First-principles data

Calculations on WC-type molybdenum mononitride (P6̄m2, No. 187) (+3% biaxial strain in (0001), no Poisson relaxation) with GGA-PBEsol yield an average distance from each atom to its closest neighbor of 2.205 Å, a shortest N nearest-neighbour distance of 2.205 Å and a longest N bond length in the first coordination shell of 2.205 Å.

With r²SCAN, we obtain for SrPbHf₂O₆ (P4/mmm, No. 123) (lattice fixed to that of SrPbTi₂O₆) an average distance from each atom to its closest neighbor of 2.118 Å and a mean Hf-site bond distance (CN = 6) of 1.961 Å.

With GGA-PBEsol, we obtain for CuCr₂S₂Te₂ (Cm, No. 8) (-2.25% biaxial strain in (100), no Poisson relaxation) (remark: doubtful) an average distance from each atom to its closest neighbor of 2.307 Å, a shortest Cu nearest-neighbour distance of 2.167 Å and a longest Cu bond length in the first coordination shell of 2.503 Å.

With GGA-PBEsol, we obtain for a 2D form of MgGeI₄ (lattice fixed to that of CdGeI₄) an average distance from each atom to its closest neighbor of 2.929 Å, a z_max − z_min of the atomic positions of 3.386 Å and a mean Mg-site bond distance (CN = 6) of 2.924 Å.

With r²SCAN, we obtain for ordered Hf₀.₅Zr₀.₅O₂ (Pmmn, No. 59) (+1.5% biaxial strain in (001), no Poisson relaxation) an average distance from each atom to its closest neighbor of 2.077 Å, a shortest O nearest-neighbour distance of 2.071 Å and a longest O bond length in the first coordination shell of 2.083 Å.

With r²SCAN, we obtain for Na₄HgAs₂ (R3̄m, No. 166) (lattice fixed to that of Na₄HgP₂) an average distance from each atom to its closest neighbor of 2.716 Å and a mean radius of the first coordination shell around the arsenic site of 2.456 Å.

Calculations on CaTi₂SnO₆ (Fm3̄m, No. 225) (lattice fixed to that of PbTi₂SnO₆) with GGA-PBEsol yield an average distance from each atom to its closest neighbor of 2.118 Å and a mean Ca-site bond distance (CN = 12) of 2.766 Å.

With GGA-PBEsol, we obtain for InGa₂P₃ (C222₁, No. 20) (lattice fixed to that of InGa₂As₃) an average distance from each atom to its closest neighbor of 2.484 Å and a mean P-site bond distance (CN = 4) of 2.515 Å.

Calculations on Nb₂O₅ (niobium pentoxide) (P2/m, No. 10) (ε = -3% along [010], all other strain components zero) with r²SCAN yield an average distance from each atom to its closest neighbor of 1.890 Å, a shortest O nearest-neighbour distance of 1.886 Å and a longest O bond length in the first coordination shell of 2.235 Å.

With GGA-PBE, we obtain for a sheet of HfSnSe2Te2 an average distance from each atom to its closest neighbor of 2.770 Å, a z_max − z_min of the atomic positions of 3.709 Å, a lattice parameter along the a axis of 3.857 Å, a unit-cell edge length b of 6.968 Å and a mean Sn-site bond distance (CN = 6) of 2.850 Å.

With GGA-PBE, we obtain for Co4NiAl5 (P4/m) (-3.6% biaxial strain in the (001) plane, other dimensions held) an average distance from each atom to its closest neighbor of 2.419 Å, a shortest Al nearest-neighbour distance of 2.416 Å and a longest Al bond length in the first coordination shell of 2.862 Å.

Calculations on a sheet of PbO with GGA-PBE yield an average distance from each atom to its closest neighbor of 2.344 Å, a z_max − z_min of the atomic positions of 2.397 Å, a lattice parameter along the a axis of 4.029 Å and a mean Pb-site bond distance (CN = 4) of 2.344 Å.

Calculations on ordered Mg₀.₅Cd₀.₅SnO₂ (P3m1, No. 156) (lattice fixed to that of MgCdZn₂O₄) with GGA-PBEsol yield an average distance from each atom to its closest neighbor of 2.013 Å and a mean Sn-site bond distance (CN = 4) of 2.152 Å.

With r²SCAN, we obtain for Ti₄MoAl₃ (Cm, No. 8) (-3% biaxial strain in (100), no Poisson relaxation) an average distance from each atom to its closest neighbor of 2.673 Å, a shortest Ti nearest-neighbour distance of 2.654 Å and a longest Ti bond length in the first coordination shell of 2.968 Å.

Calculations on BaTi₂O₅ (barium dititanate) (C2/m, No. 12) (+3% biaxial strain in (001), no Poisson relaxation) with GGA-PBE yield an average distance from each atom to its closest neighbor of 2.019 Å, a shortest O nearest-neighbour distance of 1.737 Å and a longest O bond length in the first coordination shell of 2.225 Å.

With r²SCAN, we obtain for WGeSi (Amm2) (+2% uniaxial strain along [010], other dimensions held) an average distance from each atom to its closest neighbor of 2.614 Å, a shortest Ge nearest-neighbour distance of 2.598 Å and a longest Ge bond length in the first coordination shell of 2.740 Å.

Calculations on α-iron(III) fluoride (shear strain of +1.12% between the [112̄0] and [11̄00] directions) with GGA-PBEsol yield an average distance from each atom to its closest neighbor of 1.934 Å, a shortest F nearest-neighbour distance of 1.932 Å and a longest F bond length in the first coordination shell of 1.938 Å.

Calculations on grattarolaite (Fe3PO7) (R3m) (+2.4% biaxial strain in the (0001) plane, other dimensions held) with GGA-PBE (remark: not the ground state) yield an average distance from each atom to its closest neighbor of 1.783 Å, a shortest P nearest-neighbour distance of 1.557 Å and a longest P bond length in the first coordination shell of 1.595 Å.

Calculations on zinc-blende ZnS (+1% biaxial strain in (111), no Poisson relaxation) with GGA-PBEsol yield an average distance from each atom to its closest neighbor of 2.329 Å, a shortest Zn nearest-neighbour distance of 2.329 Å and a longest Zn bond length in the first coordination shell of 2.336 Å.

In the lab, Ni (Fm-3m) shows a = 3.524 Å (cubic). With GGA-PBEsol, we obtain for Ni (nickel) (Fm3̄m, No. 225) an average distance from each atom to its closest neighbor of 2.449 Å, a lattice parameter along the a axis of 3.464 Å and a mean Ni-site bond distance (CN = 12) of 2.449 Å.

With GGA-PBEsol, we obtain for InGaAlSb₃ (Imm2, No. 44) (+2% biaxial strain in (100), no Poisson relaxation) an average distance from each atom to its closest neighbor of 2.726 Å, a shortest Al nearest-neighbour distance of 2.711 Å and a longest Al bond length in the first coordination shell of 2.719 Å.

Calculations on Sn3SSe2 (P-3m1) (on the lattice of Ge3SSe2) with GGA-PBE yield an average distance from each atom to its closest neighbor of 2.775 Å and a mean Sn-site bond distance (CN = 6) of 2.790 Å.

With GGA-PBE, we obtain for CaLuAl4Ge4 (P2/m) (on the lattice of SrLuAl4Ge4) an average distance from each atom to its closest neighbor of 2.656 Å and a mean Ca-site bond distance (CN = 12) of 3.292 Å.

With r²SCAN, we obtain for ZrTiNb2N4 (R3m) (+2% biaxial strain in the (0001) plane, other dimensions held) an average distance from each atom to its closest neighbor of 2.217 Å, a shortest Zr nearest-neighbour distance of 2.263 Å and a longest Zr bond length in the first coordination shell of 2.288 Å.